| Compound | Space group | System | Functional | Remark | Result |
|---|---|---|---|---|---|
| Ac2SnAt2 | - | germanium on the tin site (GeSn) in a sheet, substitution level 1/7 | HISS | - | IP 4.83 eV |
| h-LiMnBO3 | - | zinc on the lithium site (ZnLi), substitution level 1/6 | DFT-PBEsol | not the ground state; doubtful: the moment doesn't fit the electron count, so bands are partly filled on this k-mesh | net spin magnetization integrated over the cell 29.5 Bohr magnetons; maximum atom-resolved spin moment 4.154 Bohr magnetons |
| orthorhombic ordered In0.5Al0.5P0.5As0.5 | Pmm2, orthorhombic | - | DFT-HSE06 | - | calculated min. direct gap 1.883 eV |
| monoclinic Bi3AsSe3 | P21/m, monoclinic | - | MACE-MPA-0+D3(BJ) (machine-learned potential) | - | lowest zone-centre optic mode frequency (negative when imaginary) 21.17 cm⁻¹ |
| ScPtGaAl | - | (110) slab, thickness: approx. 12 Å, indexing: ordered cell, substitution: Zr for outermost Sc | DFT-r2SCAN | - | DOS near E_F (about ±0.2 eV) 0.529 states/eV per atom |
| PtSe2 | - | chlorine on the selenium site (ClSe) in a sheet, 4.17% Cl substitution | DFT-HSE06 | doubtful | vacuum work function 4.42 eV |
| Ti3In2 | R-3m | (10-11) surface, 7.8 Å film | DFT-PBEsol | - | surface energy per unit area 1.65 J m⁻² |
| monoclinic SrNb2V2O11 | Cm, monoclinic | zirconium on the vanadium site (Zr_V) (site 1 of 2), substitution level 1/4 | vdW-DF2 | - | net spin magnetization integrated over the cell 1 Bohr magnetons; maximum atom-resolved spin moment 0.377 Bohr magnetons |
| monoclinic Ta2NiSi2 | C2/m, monoclinic | (001) surface plane, slab thickness = 8.0 Å | DFT-r2SCAN | - | DOS near E_F (about ±0.2 eV) 0.479 states/eV per atom |
| orthorhombic TiIrGe | Pnma, orthorhombic | neutral carbon in an interstitial position (C_i), 24-atom supercell | OFR2 | - | DOS near E_F (about ±0.4 eV) 0.597 states/eV per atom |
| tetragonal Pt3Cu2Al3 | P4mm, tetragonal | - | HSEsol | - | DOS near E_F (about ±0.4 eV) 0.282 states/eV per atom |
| tetragonal KAgC2 | P42/mmc, tetragonal | - | DFT-PBEsol | - | directionally averaged hole effective mass (harmonic mean) 2.023 m0 |